Simulation summary

Compound  Symmetry  System  Theory  Remark  Direct multiphonon capture cross-section at 300 K (electron capture at charge 0) [cm²]  Direct multiphonon capture cross-section at 150 K (electron capture at charge 0) [cm²]  Direct multiphonon capture cross-section at 450 K (electron capture at charge 0) [cm²]  Direct multiphonon capture coefficient at 300 K (electron capture at charge 0) [cm³/s]  Activation energy of the capture cross-section near 300 K (electron capture at charge 0) [eV]
monoclinic HfO2  P21/c  Zr on Hf's site next to a vacancy of O, on the O site with 4 Hf neighbours at a mean 2.20 Å, net spin 0 μB at charge 0 and 1 μB at charge -1  HSE06 + one-dimensional multiphonon theory  such values missed their lab check badly, and real capture can be far faster  1.1e-14  1.7e-14  8.1e-15  1e-07  -0.02